[HSEsol] tetragonal Ba4LaO5 in I4, (100)-oriented surface, film 17.1 angstroms in thickness: density of states within about 0.2 eV of the Fermi energy = 0.207 states/eV per atom
[DFT-PBEsol] tetragonal BaMgAgGe2 in I-4m2, (100)-oriented surface, film 9.0 angstroms in thickness: density of states within about 0.2 eV of the Fermi energy = 0.452 states/eV per atom
[DFT-HSE06] MoSi2, (101) film, about 12 Å thick, with Ge for the outermost Si: density of states within about 0.2 eV of the Fermi energy = 0.383 states/eV per atom
[DFT-r2SCAN] hexagonal Fe6SiGe2 in P-62m, (10-10)-oriented surface, film 22.3 angstroms in thickness: density of states within about 0.2 eV of the Fermi energy = 0.450 states/eV per atom, spin polarisation of the electronic states near the Fermi level = -51.12 %, max. atomic spin moment ms = 2.880 Bohr magnetons
[MS-B86bl] rhombohedral Rb4PtAs2 in R-3m, (11-20)-oriented surface, film 5.8 angstroms in thickness: density of states within about 0.2 eV of the Fermi energy = 1.114 states/eV per atom
[DFT-r2SCAN] monoclinic HfNb2MoC4 in C2/m: density of states within about 0.2 eV of the Fermi energy = 0.410 states/eV per atom
[DFT-HSE06] monoclinic Fe8Al2Si in C2/m, (001)-oriented surface, film 15.8 angstroms in thickness: density of states within about 0.2 eV of the Fermi energy = 0.287 states/eV per atom, spin polarisation of the electronic states near the Fermi level = -10.04 %, max. atomic spin moment ms = 3.111 Bohr magnetons
[OFR2] monoclinic Ga5Al7 in C2/m, (100)-oriented surface, film 19.7 angstroms in thickness (remark: doubtful): density of states within about 0.2 eV of the Fermi energy = 0.388 states/eV per atom
[DFT-PBEsol] tetragonal NpAsS in P4/nmm, (100)-oriented surface, film 9.5 angstroms in thickness: density of states within about 0.2 eV of the Fermi energy = 1.863 states/eV per atom, spin polarisation of the electronic states near the Fermi level = 96.03 %, max. atomic spin moment ms = 3.314 Bohr magnetons
[DFT-r2SCAN] Y2Rh2Zn in C2/c, (010) surface, 8.0 Å film: density of states within about 0.2 eV of the Fermi energy = 0.554 states/eV per atom
[DFT-PBEsol] trigonal RuIr2Si2 in P-3m1: density of states within about 0.2 eV of the Fermi energy = 0.545 states/eV per atom, VRH shear modulus G = 108.2 GPa, Young's modulus (Voigt–Reuss–Hill average) = 284.4 GPa, c11 = 417.4 GPa, c12 = 183.9 GPa, c13 = 196.9 GPa
[DFT-r2SCAN] Ba2SrCa in R3m, (11-20) surface, 6.2 Å film (remark: doubtful: the cells may differ in a second way, such as a distortion that only some of them made, so their differences needn't come from the stated change): density of states within about 0.2 eV of the Fermi energy = 1.800 states/eV per atom
[DFT-PBEsol] hexagonal TaW2MoN4 in P-6m2, (11-20)-oriented surface, film 5.7 angstroms in thickness: density of states within about 0.2 eV of the Fermi energy = 0.568 states/eV per atom
[HSEsol] cubic CaMgAgGa in F-43m, (110)-oriented surface, film 7.3 angstroms in thickness: density of states within about 0.2 eV of the Fermi energy = 0.433 states/eV per atom
[HISS] La2RhSn4 in Amm2: density of states within about 0.2 eV of the Fermi energy = 0.403 states/eV per atom
[HISS] tetragonal ordered Ta0.8Nb0.2 in I4/m: density of states within about 0.2 eV of the Fermi energy = 0.999 states/eV per atom